Compound & Space group & Case & Functional & Remark & Substitutional energy [eV] \\
\hline
Hf3Cu2Al7 & C2/m & Ag substituting for Cu, 1 in 6 & r2SCAN & - & 0.77 \\
hexagonal MnCoGe & P63/mmc & Ga substituting for Ge, 1 in 12 & r2SCAN & - & -0.11 \\
C15 ScAl2 & Fd-3m & Ge substituting for Al, 1 in 16 & SevenNet-l3i5 (machine-learned potential) & - & -0.20 \\
barium tin oxide (BaSn$_{3}$O$_{4}$) & P$\bar{6}$2c & Bi substituting for Sn (Bi$_\text{Sn}$), 1 in 12 & PBEsol & - & 1.81 \\
Mg6ZnGa & Amm2 & Cd substituting for Ga, 1 in 8 & MACE-MPA-0 (machine-learned potential) & - & 0.06 \\
Pt12AuSb3 & P4/mmm & Zn substituting for Pt (site 1 of 5), 1 in 24 & SG4 & doubtful: it includes the strain energy of another functional's geometry & -0.94 \\
RbLiMoO$_{4}$ (rubidium lithium molybdate) & Cc & Pd substituting for Li (Pd$_\text{Li}$), 1 in 4 & PBEsol & - & 4.94 \\
Cd$_{4}$S$_{3}$Se & R3m & Zn substituting for Cd (Zn$_\text{Cd}$) (site 1 of 8), 1 in 24 & PET-MAD-S 1.6 (machine-learned potential) & - & -0.23 \\
iron bismuth oxide (FeBi$_{2}$O$_{6}$) & P4$_{2}$/mnm & Si substituting for Bi (Si$_\text{Bi}$), 1 in 8 & AM05 & doubtful: it includes the strain energy of another functional's geometry & -4.88 \\
Au-Al compound Au$_{8}$Al$_{3}$ & R$\bar{3}$c & Si substituting for Al (Si$_\text{Al}$) (site 3 of 3), 1 in 12 & PBEsol & - & 1.45 \\
Nb6O & C2/m & F substituting for O, 1 in 4 & r2SCAN & - & 2.15 \\
GaAl$_{6}$P$_{3}$As$_{4}$ & C2/m & Zn substituting for Al (Zn$_\text{Al}$) (next to 5 As and 1 P), 1 in 18 & GAM & doubtful: it includes the strain energy of another functional's geometry & -0.11 \\
Sc-Ag-Zn compound ScAgZn$_{2}$ & Fm$\bar{3}$m & La substituting for Sc (La$_\text{Sc}$), 1 in 8 & MACE-MPA-0 (machine-learned potential) & - & 0.39 \\
titanium indium nitride (Ti$_{2}$InN) & R$\bar{3}$m & Ga substituting for In (Ga$_\text{In}$), 1 in 7 & PBEsol & - & -0.34 \\
metacinnabar (mercury sulfide) & - & Ag substituting for Hg (Ag$_\text{Hg}$), 1 in 27 & PET-OMat-S (machine-learned potential) & - & 0.43 \\
hexagonal β-CuCNS & - & Re substituting for Cu (Re$_\text{Cu}$), 1 in 8 & r2SCAN+D3(BJ) & - & 3.77 \\
HfNi2Si2 & I4/mmm & Fe substituting for Si, 1 in 10 & HSE06 & doubtful & 2.39 \\
magnesium cadmium sulfide (MgCd$_{2}$S$_{3}$) & Immm & Br substituting for S (Br$_\text{S}$) (site 2 of 2), 1 in 15 & PET-OMat-S (machine-learned potential) & - & -0.09 \\
lithium indium aluminum selenide (Li$_{2}$InAlSe$_{4}$) & I$\bar{4}$2m & Pb substituting for In (Pb$_\text{In}$), 1 in 4 & PET-OMat-S+D3(BJ) (machine-learned potential) & - & 1.14 \\
TiCuAl & Amm2 & Li substituting for Cu (site 2 of 3), 1 in 12 & HSE06 & doubtful: it includes the strain energy of another functional's geometry & 0.84 \\
Sc$_{3}$AsTe & P2$_{1}$/m & In substituting for Sc (In$_\text{Sc}$) (12-fold site), 1 in 18 & OFR2 & doubtful: it includes the strain energy of another functional's geometry & 0.67 \\
Sc3Rh2In3 & P-62m & Ru substituting for Rh, 1 in 6 & LDA & doubtful: it includes the strain energy of another functional's geometry & 1.10 \\
hafnium tantalum niobium sulfide (HfTaNb$_{2}$S$_{8}$) & - & N substituting for S (N$_\text{S}$) (next to 2 Nb and 1 Ta) in a sheet, 1 in 24 & SevenNet-l3i5 (machine-learned potential) & - & 0.59 \\
indium gallium nitride (In$_{3}$GaN$_{4}$) & P$\bar{4}$m2 & B substituting for Ga (B$_\text{Ga}$), 1 in 8 & MACE-MPA-0 (machine-learned potential) & - & 1.27 \\
Bi$_{2}$Se$_{3}$O$_{10}$ & C2/c & In substituting for Se (In$_\text{Se}$) (4-fold site), 1 in 6 & r2SCAN & - & 1.40 \\
Nb4AlC2P & P-6m2 & Hg substituting for Al, 1 in 4 & PET-OMat-S (machine-learned potential) & - & 0.85 \\
lanthanum bismuth telluride (LaBiTe) & Pnma & Sr substituting for La (Sr$_\text{La}$), 1 in 8 & r2SCAN+SOC & doubtful: it includes the strain energy of another functional's geometry & 0.79 \\
Mg2SnSiN4 & I-4 & Al substituting for Si, under -1.5% of biaxial strain in the (001) plane, 1 in 4 & PET-OMat-S (machine-learned potential) & - & 1.69 \\
BiInSb$_{6}$Te$_{12}$ & P1 & Sn substituting for Sb (Sn$_\text{Sb}$) (site 4 of 6), 1 in 12 & MS0 & doubtful: it includes the strain energy of another functional's geometry & -0.11 \\
anti-NiAs-type niobium nitride & - & Cd substituting for Nb (Cd$_\text{Nb}$), 1 in 18 & PET-OMat-S (machine-learned potential) & - & 3.81 \\
Ti-Ir-Sn compound Ti$_{3}$Ir$_{2}$Sn$_{3}$ & P$\bar{6}$2m & Sc substituting for Ti (Sc$_\text{Ti}$), 1 in 9 & PBEsol & - & -0.44 \\
zirconium vanadium nitride (ZrVN$_{2}$) & I4$_{1}$/amd & Cr substituting for vanadium (Cr$_\text{V}$), 1 in 8 & MACE-MPA-0 (machine-learned potential) & not the ground state & 0.86 \\